A surface Hf atom (bonded to 5 O, and to O of the adsorbate; 0.8 Å below the adsorbate-free surface's top heavy atom; one of 2 alike) beside intact adsorbed Si(OEt)4 on bare monoclinic HfO2(001) (coverage 0.95 per nm²) was studied in r2SCAN+rVV10 (remark: the surface is metastable, as it has a lower form; partly dissociated, with a bond stretched by over 18%; at best metastable, as a reacted form is lower), where its smallest bonded Hf–O distance equals 1.96 Å, its longest Hf-O bond distance equals 2.26 Å and its interatomic distance of the Hf-O bond (substrate to adsorbate) equals 2.15 Å.
Within r2SCAN on HSE06 geometries, Se on Si's site next to Se on Si's site in diamond cubic Si (Fd-3m) (charge +1, spin 1/2, about D3d symmetry, nucleus: Si with 4 Si at 2.35 to 2.37 Å, 2.35 Å from the atom with the most spin, mean of 12 alike) (remark: probably depends on the cell's size; sensitive to the k-mesh) is found to have an integrated spin magnetization in the atom's Voronoi volume of 0.008 electrons.
Within HSE06, F_O-Ga_Al in θ-alumina (charge 0, spin 1/2, on the Al site with 4 O at a mean 1.77 Å and the O site with 3 Al at a mean 1.83 Å, about Cs symmetry, nucleus: Al with 6 O at 1.82 to 2.02 Å, 3.25 Å from the atom with the most spin, mean of 2 alike) (remark: this charge is never the stable one; the isotropic part lacks core polarization) is found to have a smallest-magnitude principal value of the ²⁷Al hyperfine tensor of 20.3 MHz, an intermediate-magnitude principal component of A(²⁷Al) of 20.7 MHz and a ²⁷Al principal hyperfine constant A_ii (largest in magnitude) of 23.8 MHz.
A Ga atom (bonded to 5 O; 3.06 Å from the defect) at interstitial H (charge -1; as a hydroxyl; nearest metals Ga at 2.4 Å, Ga at 2.4 Å, Ga at 2.5 Å, In at 2.6 Å and Ga at 3.1 Å) in amorphous In-Ga oxide (In:Ga = 1:2) was studied in r²SCAN (remark: such values missed their lab check; a learned potential made the glass; metals trap two of the electrons, and in HSE06 such forms are almost never as stable as charge +1; includes a lasting rearrangement of the glass), where its nuclear quadrupole coupling constant C_Q of ⁷¹Ga equals 8.0 MHz and its EFG asymmetry parameter η equals 0.83.